Computed values

Mg_3 cluster on a 1T-PtSe₂ monolayer, most favorable stacked or standing-up configuration by r2SCAN+rVV10 => shortest Mg-Mg distance within the cluster 2.91 Å, shortest distance to a surface Se atom 2.64 Å, net Hirshfeld spin moment on the cluster 0.0 μB, adhesion energy against the free cluster frozen in this shape (positive if bound) 2.91 eV
cluster of 3 Mg atoms on pristine, unpassivated wurtzite ZnO(101̄0), lowest-energy structure lying parallel to the surface by r2SCAN+rVV10 => shortest Mg-Mg distance within the cluster 3.22 Å, shortest distance to a surface O atom 1.97 Å, net Bader charge on the cluster 4.30 e, net Hirshfeld spin moment on the cluster 0.0 μB, adhesion energy against the free cluster frozen in this shape (positive if bound) 5.47 eV
a 4-atom Mg cluster on monolayer 1T-HfS2, lowest flat-lying form by r2SCAN+rVV10 (remark: the flat form isn't level) => shortest Mg-Mg distance within the cluster 3.02 Å, shortest distance to a surface S atom 2.46 Å, net Bader charge on the cluster 3.93 e, net Hirshfeld spin moment on the cluster 0.0 μB, adhesion energy against the free cluster frozen in this shape (positive if bound) 4.73 eV